Simulation summary

According to r2SCAN+rVV10 shifted to the HSE06 gap, KGaPo2 (I4/mcm) has a calculated excess of the optical onset over the energy gap of 1.01 eV, a lowest photon energy with direct absorption coefficient α_dir ≥ 10 μm⁻¹ of 2.19 eV, a linear absorption coefficient (direct transitions, 589 nm) of 5.1 per μm and an ideal PCE at 0.5 μm absorber thickness (direct transitions only) of 9.4 %.
According to r2SCAN+rVV10 shifted to the HSE06 gap, CeOBr2 (#194) has a calculated excess of the optical onset over the energy gap of 0.08 eV, a lowest photon energy with direct absorption coefficient α_dir ≥ 10 μm⁻¹ of 2.16 eV, a linear absorption coefficient (direct transitions, 589 nm) of 5.4 per μm and an ideal PCE at 0.5 μm absorber thickness (direct transitions only) of 20.5 %.
At the r2SCAN shifted to the HSE06 gap level, CePuO5 (C2/c) shows a calculated excess of the optical onset over the energy gap of 0.14 eV, a lowest photon energy with direct absorption coefficient α_dir ≥ 10 μm⁻¹ of 2.46 eV, a linear absorption coefficient (direct transitions, 589 nm) of 0.00 per μm and an ideal PCE at 0.5 μm absorber thickness (direct transitions only) of 13.4 %.
At the r2SCAN shifted to the HSE06 gap level, LiCuNb2O6 (R3) shows a calculated excess of the optical onset over the energy gap of 0.02 eV, a lowest photon energy with direct absorption coefficient α_dir ≥ 10 μm⁻¹ of 2.61 eV, a linear absorption coefficient (direct transitions, 589 nm) of 0.00 per μm and an ideal PCE at 0.5 μm absorber thickness (direct transitions only) of 13.7 %.